1. Ti5TaC6 in C2/m, (10-1) surface: DFT (r2SCAN) (remark: on (10−1), N next to Ti, H to C and Ti) barrier to splitting gaseous NH3 in r2SCAN 0.34 eV, barrier to splitting adsorbed NH3 in r2SCAN 1.23 eV, transition-state energy for splitting NH3 in r2SCAN 0.34 eV